Calculated properties

RPBE//rev-vdW-DF2 gives the Langmuir–Hinshelwood step cyclo[CCCH2CH2CCCHCH](a) + O(a) → cyclo[CCCH2CHCCCHCH](a) + OH(a) over Ir(100) an activation barrier with respect to the separately adsorbed reactants of 1.27 eV.
transition-state theory with Eckart tunneling on PBE0-D3(BJ)//ωB97X-D3(BJ) gives the protonolysis reaction Nb(OH)2Cl3(g) + H2O(g) → Nb(OH)3Cl2(g) + HCl(g) (remark: the same calculation in ωB97M-V missed its lab check on rates) a decadic logarithm of the reaction rate constant in cm³ per molecule per second at 100 °C in the high-pressure limit of -14.4, a decadic logarithm of the reaction rate constant in cm³ per molecule per second at 200 °C in the high-pressure limit of -14.1, a decadic logarithm of the reaction rate constant in cm³ per molecule per second at 300 °C in the high-pressure limit of -13.9 and a decadic logarithm of the reaction rate constant in cm³ per molecule per second at 400 °C in the high-pressure limit of -13.7.
LAK on r2SCAN geometries predicts that an O atom (bonded to 4 In; 2.90 Å from the defect) at an O vacancy holding two H (charge 0; as two H on metals; the missing O was bonded to 2 In and 2 Zn; nearest metals Zn at 2.1 Å, In at 2.3 Å, In at 2.5 Å, In at 3.0 Å and Zn at 3.3 Å) in amorphous InZnO_x (In/Zn = 2/1) (remark: such values missed their lab check; a learned potential made the glass; includes a lasting rearrangement of the glass) has a NQCC C_Q for ¹⁷O of -2.45 MHz.
PBEsol predicts that the band of the Si-O stretch of O bonded to In and Si (one mode per cell) at the reacting site after the step In-O-H* + HfCl4 → In-O-HfCl3* + HCl (earlier: InMe3 binds at O-H and loses Me as CH4, then H2O replaces the grafted group's Me with OH, releasing CH4 (twice)) on OH-terminated α-cristobalite SiO2(101) with 4.9 single Si-OH groups per nm² (computational cell 1.6 nm² in area) (remark: another conformer than in r2SCAN+rVV10; the product may have lower forms) has an average length of the stretching bonds of 1.599 Å.
r2SCAN gives Sn on Ga's site with added H near the interface of amorphous Al2O3 on β-Ga2O3(-201) (β-Ga2O3, 7.0 Å from interface 1) (remark: one site in one model; its depth differs with its charge; not checked against measurements) a passivation reaction energy (negative if exothermic) exchanging atoms with H2 molecules (Fermi level at mid-gap of β-Ga2O3) of -0.15 eV.
r2SCAN on HSE06 geometries gives Hf(Al)–Ge(Al) in alpha-Al2O3 (space group R-3c, rhombohedral) (charge +1, spin 1/2, about C3 symmetry, nucleus: Al with 6 O at 1.81 to 2.03 Å, 3.77 Å from the atom with the most spin, mean of 3 alike) (remark: this charge is never the stable one) an e²qQ/h of ²⁷Al of 3.50 MHz and a Voronoi spin population of the atom of 0.003 electrons.
r2SCAN+rVV10 with HSE06 band edges gives La on Sb's site in BiSbTe3 (space group P2/m) (an ordered alloy, with the pure elements as reservoirs) (remark: an unsure finite-size correction; not checked against measurements) a defect formation energy with E_F halfway between the VBM and CBM of -3.75 eV and a thermodynamically stable charge state at E_F = E_VBM + E_g/2 of 0.00 e.
RPBE//rev-vdW-DF2 predicts that the reaction Co(tmeda)Cl2* → Co(CH3N(CH2)CH2CH2N(CH3)CH3)Cl2* + H* on Si-terminated CoSi2(111) precovered with 6.1 I per nm² (1.49 nm² cell, tmeda: tetramethylethylenediamine) (remark: an adsorbed state may be short-lived; the layer rearranges into a higher form than its reference, and a lower one may exist; the search may have missed a lower arrangement of the layer; the barrier may be too low, as DFT didn't follow the whole path; the reactant is unbound in this method, so this means little) has an E_a from the adsorbed reactant of 2.55 eV.
PBEsol predicts that polar Pca2₁ HfO2 with cation-site fractions of 6.25% Ca and 12.5% Ta (fully relaxed Hf26Ta4Ca2O64 supercell, one special quasi-random structure) (remark: not checked against measurements) has a unit-cell parameter a of 5.229 Å, a b-axis lattice constant of 5.014 Å and a unit-cell dimension along the c axis of 5.060 Å.
r2SCAN+rVV10 gives initially bare diamond(100), with symmetric dimers (2×1), after adsorbing 1.0 HCl per nm² (periodic surface cell, 1.01 nm² in area) (remark: r2SCAN+rVV10's magnetism here may be an artefact) a mean Bader charge of added Cl bonded to 1 C of -0.25 e and a mean Cl-C bond length for added Cl bonded to 1 C of 1.783 Å.
LAK with a full core hole on r2SCAN geometries predicts that an O atom (of a hydroxyl; neighbours Ga at 1.88 Å (which has 4 O), In at 2.12 Å (6 O); H at 0.994 Å; 0.99 Å from the defect) at interstitial H (charge +1; as a hydroxyl; nearest metals Ga at 2.5 Å, In at 2.7 Å, In at 2.7 Å, Ga at 2.8 Å and In at 3.1 Å) in amorphous InGaO_x (In/Ga = 1/1) (remark: such values missed their lab check; a learned potential made the glass) has an O K-edge absorption onset shift relative to the same atom without the defect of 1.92 eV and an O K-edge absorption centroid shift relative to the same atom without the defect of 1.24 eV.
HSE06 gives H(i)–Ca(Hf) in m-HfO2 (M_tot = 1 μ_B at q = -2, M_tot = 0 μ_B at q = -3, metastable state at q = -2) (remark: one charge is never the lowest (negative U); the pair isn't bound at some charges) a (3−/2−) CTL above the VBM of 3.01 eV and a (3−/2−) CTL below the CBM of 2.71 eV.
ωB97M-V//ωB97X-D3(BJ) predicts that the gas-phase abstraction Cu(iPr-amd) + NH2 → Cu(CH3CH(CH3)NC(CH3)NC(CH3)CH3) + NH3 (iPr-amd: N,N'-diisopropylacetamidinate) (remark: this method missed its lab check on transition metals' reaction enthalpies) has a H(products) − H(reactants) at 298 K of -104.0 kJ/mol, a molar Gibbs energy change on reaction at 100 °C and a pressure of 1 bar of -104.5 kJ/mol, a molar Gibbs energy change on reaction at 200 °C and a pressure of 1 bar of -105.3 kJ/mol, a molar Gibbs energy change on reaction at 300 °C and a pressure of 1 bar of -106.1 kJ/mol and a molar Gibbs energy change on reaction at 400 °C and a pressure of 1 bar of -107.0 kJ/mol.
r2SCAN gives Os diffusion by exchange with a vacancy in Al3Ru2 (space group I4/mmm, tetragonal) (occupying the Al lattice site, associated with a missing Al atom) (remark: this method missed its lab check; an upper bound) an activation energy of diffusion at a fixed vacancy concentration of 0.68 eV.
r2SCAN gives the I(i) defect in TaN (space group P-6m2, hexagonal) (I kicks out one N and occupies its site, HI and H2 partial pressures of 1 bar each, neglecting compound formation) (remark: not checked against measurements; the small cell strains the interstitial, raising its energy) a log₁₀ c_eq (dissolved I atoms per host atom, T = 100 °C) of -224.6, a log₁₀ c_eq (dissolved I atoms per host atom, T = 400 °C) of -127.1 and a log₁₀ c_eq (dissolved I atoms per host atom, T = 800 °C) of -81.7.
LAK with a full core hole on r2SCAN geometries predicts that an O atom (of a hydroxyl; neighbours In at 2.16 Å (which has 6 O), In at 2.22 Å (5 O), In at 2.46 Å (6 O); H at 0.970 Å; 0.97 Å from the defect) at interstitial H (charge +1; as a hydroxyl; nearest metals In at 2.5 Å, In at 2.6 Å, In at 2.6 Å, In at 2.8 Å and In at 3.1 Å) in amorphous In-Ga-Zn oxide (In:Ga:Zn = 10:1:1) (1 eV broadening, energy scale calibrated to ZnO's measured peak) (remark: such values missed their lab check; a learned potential made the glass; includes a lasting rearrangement of the glass) has a rising-edge energy at 0.25 Mb in the O K-edge absorption spectrum of 533.21 eV, a center of gravity of the O K-edge absorption from 528 to 548 eV of 539.25 eV, an O K-edge XANES peak energy (peak 1 of 3) of 535.3 eV, an O K-edge absorption peak energy (2nd of 3 peaks) of 540.1 eV and an O K-edge XANES peak position (peak 3 of 3) of 541.8 eV.
r2SCAN gives a Zn atom (bonded to 5 O; 3.72 Å from the defect) at an O vacancy (charge 0; the missing O was bonded to 1 Ga and 3 Zn; nearest metals Zn at 1.5 Å, Zn at 1.6 Å, Zn at 1.6 Å, Ga at 2.6 Å and Zn at 3.2 Å) in amorphous GaZnO_x (Ga/Zn = 1/5) (remark: not checked against measurements; a learned potential made the glass; with the core hole its sign may differ) a ΔE_B(Zn 1s, initial state) with respect to the pristine-film Zn average of -0.29 eV and a Zn 1s binding energy shift in the initial-state approximation, relative to the same atom without the defect of -0.03 eV.
r2SCAN+rVV10//rev-vdW-DF2 predicts that the reaction AlCl3* → AlCl2* + Cl* on Al-terminated γ-TiAl(110) precovered with 19.0 Ti per nm² (1.37 nm² cell) (remark: the same calculation in rev-vdW-DF2 missed its lab check on clean surfaces' barriers; the energy of spin polarization is rev-vdW-DF2's; no saddle, as the path falls straight to the products; the slab's lower magnetic state isn't used; a reactant or product has no intact minimum; further bonds break past the saddle) has a maximum energy along the proposed reaction path, relative to the gas-phase reactant of -5.20 eV.
r2SCAN+rVV10 predicts that the reaction O-Ta(NMe2)4* + H2O → O-Ta(NMe2)3(OH)* + HNMe2 (co-reactant's ligand exchange; following O-H* + Ta(NMe2)5 → O-Ta(NMe2)4* + HNMe2; the grafted Ta is bonded to one O and one OH of the surface) on OH-covered a-Ta2O5 with 4.7 OH nm⁻² (slab model with a 1.27 nm² lateral cell) (remark: one patch of a glass that a learned potential made) has a transition-state interatomic distance of the Ta–O bond made in the reaction of 2.33 Å, a transition-state interatomic distance of the H–O bond made in the reaction of 1.66 Å, a transition-state interatomic distance of the H–N bond made in the reaction of 1.46 Å, a transition-state interatomic distance of the O–H bond broken in the reaction, smaller of two values of 0.99 Å, a R(O-H) in the transition-state geometry, longer of the two bonds broken of 1.09 Å and a TS bond length of the Ta–N bond that is cleaved of 2.18 Å.
RPBE ΔSCF on r2SCAN+rVV10 geometries gives a W atom (bonded to 5 Cl, and to 4 Co of the surface) of intact adsorbed WCl5 on bare Co(0001) slab (surface coverage 1.19 nm⁻²) (remark: not checked against measurements; about the mean of a spin-split line; less sure for a transition metal in a compound) a shift in W 4f7/2 core ionisation energy (binding energy plus adsorbate-free surface work function) relative to tungsten attached to 6 F in WF6 gas of -8.21 eV.
harmonic transition-state theory on r2SCAN+rVV10//rev-vdW-DF2 predicts that the reaction Ru(tmm)(CO)3* → Ru(CO)3* + tmm* on Ru(10-15) precovered with 8.9 CO per nm² (1.69 nm² cell, tmm: trimethylenemethane) (remark: the same calculation in rev-vdW-DF2 missed its lab check on clean surfaces' barriers; the saddle has no imaginary mode on a rigid slab; may be too fast, as any rise to the separated fragments isn't counted) has a log10 of the reactive sticking probability at 300 °C, assuming no blocking by the layer of 0.0.
transition-state theory on RPBE with r2SCAN+rVV10's prefactor gives a single cobalt adatom on Al(111) whose surface layer is a quarter In (remark: not checked against measurements; the adatom is metastable, as it's lower once it enters or rearranges the surface; functionals disagree on its spin; the added element's arrangement is assumed; the prefactor is assumed, and may be tenfold off) a Γ_ex per path for adatom exchange with a surface atom at 25 °C of 7100 s⁻¹, a Γ_ex per path for adatom exchange with a surface atom at 100 °C of 400000 s⁻¹, a Γ_ex per path for adatom exchange with a surface atom at 250 °C of 3.9e+07 s⁻¹ and a Γ_ex per path for adatom exchange with a surface atom at 400 °C of 5e+08 s⁻¹.
RPBE//rev-vdW-DF2 gives SiH4 adsorbed on Si-terminated PtSi(011) (axes b < a < c) precovered with 17.7 Pt per nm² (slab area 1.58 × 10⁻¹⁴ cm² per cell) (remark: the same calculation in rev-vdW-DF2 missed its lab check on clean surfaces; an adsorbed state may be short-lived; it may split as it lands) a binding energy to the surface (negative if bound) of 0.20 eV and a change in E_ads with respect to the pristine surface (positive = less strongly bound) of 0.07 eV.
B3LYP-D4/C-PCM with no outer waters predicts that the AsO3(H3SiO4)²⁻ ion in water solution (tetrahedral, singlet, ligand bound by 1 O, protonated at O ×3; ligand, in any protonation state: silicate) has a highest harmonic frequency of 3809 1/cm.